Simulation summary

HSE06 predicts that neutral antisite La on the Cd sublattice in CsLaCdTe3 (Cmcm) (cell size N_atoms = 36) has a calculated widest gap near the Fermi level of 1.709 eV, a calculated gap between filled and empty levels of 0.728 eV, a net spin moment of the cell of 1 μB and a largest spin moment on one atom of 0.252 μB.
r²SCAN gives a Bi substitutional on Sb (next to 1 Al and 3 In) in In5AlAs4Sb2 (P1) (1 out of 4) a substitution energy of 0.50 eV.
HSE06 predicts that the neutral Li interstitial in Y2Sc4AlN7 (R-3m) (cell size N_atoms = 42) has a calculated widest gap near the Fermi level of 1.030 eV and a calculated gap between filled and empty levels of 0.000 eV.
r2SCAN+D3(BJ) gives the Fr2Se3 (110) surface (Cmc21) (6.5 Å thick layer) an electron affinity of 2.16 eV.
HSE06 predicts that a Ni substitutional on Ti in CaTi2O4 (Cmcm) (1 out of 12) (remark: doubtful: the cell isn't fully relaxed) has a substitution energy of 0.14 eV.
PBEsol gives the (11-20) surface of LaSeF (P63/mmc) (8.4 Å film) an electron affinity of 3.00 eV.
PBEsol gives the (010) surface of Ga2AlB2As5 (Cm) (5.6 Å film) a surface energy of 0.83 J/m2.
SCAN predicts that Pd10Au2SbAs (I4/mmm) has a density of states within about 0.4 eV of the Fermi level of 0.505 states/eV per atom.
BEEF-vdW predicts that the (10-10) surface of Hf3Rh2PdAl3 (P-62m) (6.2 Å film) has a work function of 4.15 eV.
PBEsol gives a neutral Y vacancy (next to 3 Ga, 12 Rh and 1 Y) in Y3Rh8Ga (Cm) (36-atom cell) a mean outward shift of the defect site's first shell of neighbours of -0.217 Å and a largest shift of a host atom of 1.107 Å.
vdW-DF3-opt2 predicts that Ta3CSe3 (R-3) has a formation energy of -0.73 eV/atom.
PBEsol predicts that the CoAgAl2 (100) surface (I-4m2) (9.1 Å thick layer) has a surface energy of 1.75 J/m2.
HSE06 gives SrMg8Zn4 (I4/mmm) a density of states within about 0.4 eV of the Fermi level of 0.342 states/eV per atom.
r2SCAN+D3(BJ) gives InGa3B4As6Sb2 (P1) (remark: doubtful: it includes the strain energy of another functional's geometry) an energy of mixing from In2B2As3Sb and Ga2B2As3Sb in the Cm structure of 0.584 meV/atom.
HSE06 gives a neutral O interstitial in In5AlPSb5 (P1) (36-atom cell) a calculated widest gap near the Fermi level of 0.565 eV and a calculated gap between filled and empty levels of 0.565 eV.
B3LYP predicts that skutterudite IrAs3 has a calculated widest gap near the Fermi level of 1.071 eV and a calculated gap between filled and empty levels of 1.071 eV.